Simulation summary

r2SCAN gives mullite-type Bi2Ga2Al2O9 a mean electron effective mass of 0.62 electron masses. r2SCAN predicts that L21 Fe2ZrSi has a mean electron effective mass of 1.70 electron masses. r2SCAN+rVV10 gives Sr2OI2 (space group Ibam) a mean electron effective mass of 0.50 electron masses. r2SCAN gives Ge3Si13 (space group P1, No. 1) a mean electron effective mass of 0.28 electron masses. r2SCAN+rVV10 gives CsRb2Br3 (space group P-3m1, No. 164) a mean electron effective mass of 0.39 electron masses. r2SCAN+rVV10 predicts that Rb3KPo2 (space group P-4m2, No. 115) has a mean electron effective mass of 0.28 electron masses. r2SCAN+U predicts that Mn4Nb2O9 (space group Cc, No. 9) has a mean electron effective mass of 9.20 electron masses. r2SCAN predicts that Ag2CuPdF6 (space group P21/c, No. 14) has a mean electron effective mass of 4.50 electron masses. r2SCAN gives LiInF4 (space group Pbcn) a mean electron effective mass of 0.59 electron masses. r2SCAN+U+rVV10 predicts that TlAgMnCl4 (space group P21/m, No. 11) has a mean electron effective mass of 0.56 electron masses. r2SCAN predicts that GaAlS3 (space group Pnma, No. 62) has a mean electron effective mass of 0.56 electron masses. r2SCAN+rVV10 gives CsNa2Pb2Br7 (space group I4/mmm, No. 139) a mean electron effective mass of 0.33 electron masses. r2SCAN predicts that Cm2CF2 (space group P-3m1, No. 164) has a mean electron effective mass of 0.68 electron masses. r2SCAN gives K2Sr3Si3O10 (space group C2/c) a mean electron effective mass of 0.45 electron masses. r2SCAN predicts that Zn3GeF8 (space group Cm, No. 8) has a mean electron effective mass of 1.10 electron masses. r2SCAN gives Li2NpZrO6 (space group R3) a mean electron effective mass of 4.60 electron masses. r2SCAN predicts that Li4CrVTe2O12 (space group P1, No. 1) has a mean electron effective mass of 2.80 electron masses. r2SCAN+rVV10 predicts that SmSBr (space group Pmmn, No. 59) has a mean electron effective mass of 0.83 electron masses. r2SCAN gives KSr2PuO6 (space group P21/c) a mean electron effective mass of 34.00 electron masses. r2SCAN predicts that alpha-trisodium phosphate has a mean electron effective mass of 0.52 electron masses. r2SCAN+U+rVV10 gives RbBe2MnCl8 (space group P-1, No. 2) a mean electron effective mass of 2.00 electron masses. r2SCAN predicts that SrInF5 (space group C2/c) has a mean electron effective mass of 0.58 electron masses. r2SCAN+rVV10 gives K2SrCl4 (space group Pbam, No. 55) a mean electron effective mass of 0.48 electron masses. r2SCAN predicts that HfTcFeSb (space group F-43m, No. 216) has a mean electron effective mass of 2.40 electron masses.